* Au2Nb3 (space group I4/mmm, No. 139), La at the Nb position (next to 5 Au and 9 Nb), 1 out of 15: BLYP density of states within about 0.4 eV of the Fermi level 0.717 states/eV per atom